Computed values

| Crystal | Space group | Theory | Result |
|---|---|---|---|
| Ga₄Pt₆Y | No. 187 | r2SCAN meta-GGA | ΔH_f -0.86 eV/atom |
| S₂SnSr | No. 123 | r2SCAN+rVV10 | K_0 58 GPa |
| CLa₂P₂Ru₂ | No. 12 | r2SCAN meta-GGA | zz component of the La electric-field-gradient tensor in its principal axis system 7.43 ×10²¹ V/m²; La-site field-gradient asymmetry parameter 0.45; magnitude of the La quadrupole coupling constant 37.0 MHz; max. NQR freq. (La) 7.76 MHz; zz component of the Ru electric-field-gradient tensor in its principal axis system -2.49 ×10²¹ V/m²; Ru-site field-gradient asymmetry parameter 0.33 |
| Ba₂GeSn₂ | No. 12 | r2SCAN meta-GGA | electron occupation of the 5p subshell per barium atom 6.0; centre of gravity of the occupied Ba 5p states with respect to the Fermi energy -14.31 eV; electron occupation of the 5s subshell per tin atom 1.6; centre of gravity of the occupied Sn 5s states with respect to the Fermi energy -7.08 eV; electron occupation of the 5p subshell per tin atom 3.2; centre of gravity of the occupied Sn 5p states with respect to the Fermi energy -2.16 eV |